Simulation summary

According to DFT-PBEsol, NaAlSi [P4/nmm, #129] (ε_biax = +1.5% in the (001) plane) has a lattice strain perpendicular to the (001) planes of -0.887 %. According to DFT-PBE, HfVO₄ [I4̄m2, #119] (ε_biax = -2% in the (001) plane) has a lattice strain perpendicular to the (001) planes of 2.939 %. According to DFT-PBEsol, HfZrNbN3 [I4mm] (+0.8% biaxial strain in the (001) plane) has a lattice strain perpendicular to the (001) planes of -0.309 %. According to DFT-PBE, Pt₂NCl [P4₂, #77] (ε_biax = +0.5% in the (001) plane) has a lattice strain perpendicular to the (001) planes of -0.338 %. At the DFT-PBE level, Ba₂TiSnO₆ [P4/mmm, #123] (ε_biax = -2% in the (001) plane) shows a lattice strain perpendicular to the (001) planes of 1.497 %. According to DFT-PBE, LaYAl₂O₆ [I4̄2m, #121] (ε_biax = -1% in the (001) plane) has a lattice strain perpendicular to the (001) planes of 0.760 %. At the DFT-PBEsol level, KLaMg2O4 [P4/mmm] (+1.5% biaxial strain in the (001) plane) shows a lattice strain perpendicular to the (001) planes of -0.543 %. At the DFT (LDA) level, BaSrTi₂O₆ (BST50) [P4/mmm, #123] (ε_biax = +1.5% in the (001) plane) shows a lattice strain perpendicular to the (001) planes of -0.909 %. At the DFT-PBEsol level, TaNbRu2 [P4/mmm] (-0.8% biaxial strain in the (001) plane) shows a lattice strain perpendicular to the (001) planes of 0.983 %. According to DFT-r2SCAN, SrCu2Sb2 [P4/nmm] (+0.5% biaxial strain in the (001) plane) has a lattice strain perpendicular to the (001) planes of -0.518 %. According to PBE+D3(BJ), α-tin monoxide (ε_biax = +0.5% in the (001) plane) has a lattice strain perpendicular to the (001) planes of -0.337 %. At the DFT-PBEsol level, ordered Hf₀.₅Ti₀.₅O₂ [P4̄2₁m, #113] (ε_biax = +2.4% in the (001) plane) shows a lattice strain perpendicular to the (001) planes of -1.318 %. According to DFT-PBE, Hf3NbO8 [P-4m2] (-1% biaxial strain in the (001) plane) has a lattice strain perpendicular to the (001) planes of 0.528 %. According to DFT-PBE, YScPb [I4/mmm] (-1.5% biaxial strain in the (001) plane) has a lattice strain perpendicular to the (001) planes of 0.693 %. According to DFT-PBEsol, Cd₂ZnS₂Se [I4̄m2, #119] (ε_biax = -1% in the (001) plane) has a lattice strain perpendicular to the (001) planes of 1.354 %. According to DFT-PBE, ordered Sc₀.₆In₀.₄N [I4/mmm, #139] (ε_biax = +1% in the (001) plane) has a lattice strain perpendicular to the (001) planes of -0.795 %. At the DFT-r2SCAN level, Pd₃As [I4̄, #82] (ε_biax = +1% in the (001) plane) shows a lattice strain perpendicular to the (001) planes of -1.406 %. According to DFT-PBEsol, AgLi₃H₈N₄ [I4̄, #82] (ε_biax = +1.5% in the (001) plane) has a lattice strain perpendicular to the (001) planes of -0.885 %. According to DFT-PBEsol, Hf2GeSiTe2 [P-4m2] (+3% biaxial strain in the (001) plane) has a lattice strain perpendicular to the (001) planes of -8.170 %. According to DFT-r2SCAN, TiNb₃CN₃ [P4/mmm, #123] (ε_biax = +2% in the (001) plane) has a lattice strain perpendicular to the (001) planes of -1.182 %. At the DFT-PBEsol level, CdFe₂O₄ (cadmium ferrite) [I4₁/amd, #141] (ε_biax = +2% in the (001) plane) shows a lattice strain perpendicular to the (001) planes of -2.779 %. At the DFT-PBEsol level, FePt3 [P4/mmm] (+0.5% biaxial strain in the (001) plane) shows a lattice strain perpendicular to the (001) planes of -0.595 %. At the DFT-PBEsol level, IrO₂ (iridium oxide) [P4₂/mnm, #136] (ε_biax = +0.75% in the (001) plane) shows a lattice strain perpendicular to the (001) planes of -0.497 %. At the DFT-PBEsol level, Cu3In2GaSe6 [P-4m2] (+1% biaxial strain in the (001) plane) shows a lattice strain perpendicular to the (001) planes of -1.309 %.